Computed values

With r²SCAN, we obtain for In2GaAlSe6 (C2/c) a hole mass (harmonic mean over directions) of 1.367 m_e.
Calculations on La3Pd2Ag(11-20) (R-3c) (d_slab = 11.5 Å) with r²SCAN yield a density of states within about 0.2 eV of the Fermi level of 0.965 states/eV per atom.
Calculations on a neutral Na-site vacancy (V_Na) (site 2 of 2) in Na2LaYSe4 (P2/m) (32 atoms per supercell, pure elements as reference) with MACE-MPA-0 (machine-learned potential) yield a formation energy of 2.01 eV.
With r2SCAN+D3(BJ)-ATM, we obtain for BaCaCuO3(100) (C2/m) (d_slab = 12.4 Å) a surface energy of 0.75 J/m².